First-principles data

We ran r²SCAN-D4//ωB97X-D3(BJ) on the ionizing electron–SiCl2(NH2)2 collision in the gas phase that yields the SiCl2(NH2) cation, a neutral NH2 fragment and 2 free electrons (remark: not checked against measurements) and found that its E_th (thermochemical, 0 K) is 11.55 eV.
When the gas-phase dissociative electron attachment e⁻ + SiMe3(OEt) → SiMe2(OEt) + CH3⁻ is calculated with CCSD(T)//ωB97X-D3(BJ) (remark: not checked against measurements), the E_th (thermochemical, 0 K) is 3.93 eV.